## 2H delafossite copper aluminum oxide, under biaxial strain of -3.6% in the (0001) plane, other dimensions fixed
GGA-PBE results
computed E_gap: 1.94 eV

## LuAuSn (F-43m)
r²SCAN results
longitudinal wave velocity of the polycrystalline aggregate: 3.776 km s⁻¹
aggregate shear-wave velocity VS: 2.076 km s⁻¹
elastic Debye temperature θD: 238.7 K

## Ba3Fe3Al2 (P63/mmc)
GGA-PBE results
net spin moment: 0.00 μB/atom

## ordered CuIn0.5Al0.5Se2 (I-4), +3% uniaxial deformation along [100]
PET-OMat-S (machine-learned potential) results
V/N: 23.9 Å³/atom

## ordered BeSe0.25Te0.75 (P-4m2)
GGA-PBEsol results
reciprocal of the direction-averaged inverse hole effective mass: 0.297 mₑ
G_Hill: 42.99 GPa
Young's modulus E in the Hill approximation: 105.4 GPa
C11: 128.5 GPa
C12: 21.22 GPa

## YLuTa2O8 (C2), +2.4% biaxial strain parallel to (001)
MACE-MPA-0 (machine-learned potential) results
ΔE vs. the undeformed cell: 8.943 meV per atom
average of the two in-plane principal stresses (tension taken as positive): 4.271 GPa

## YFe2CoH6 (Amm2), constrained to the YV2CoH6 lattice
GGA-PBE results
net spin moment: 0.39 μB/atom

## Hf3Si3N8 (R-3m)
GGA-PBE results
DOS within ~0.4 eV of EF: 0.051 states/eV per atom

## HfGeO4 (hafnium germanate) (Cmmm)
DFT-LDA results
computed Eg (direct): 1.318 eV

## CaMgCl4 (C2/m), C2/m site ordering, fraction of unlike pairs = 50%
PBE+D3(BJ) results
K0: 19 GPa

## Ga6AsSb5 (Cm)
r²SCAN results
cell parameter a: 15.91 angstrom
b: 4.271 angstrom
length of lattice vector c: 10.21 angstrom
D_calc: 5.490 g cm⁻³
mean NN distance: 2.588 angstrom
conventional unit-cell parameter β: 105.9 deg

## CoNi3Si8 (C2/m), +3.6% [010]/[100] shear strain
DFT-LDA results
DOS within ~0.4 eV of EF: 0.190 states/eV per atom
ΔE vs. the undeformed cell: 3.296 meV per atom
tangential stress: 2.207 GPa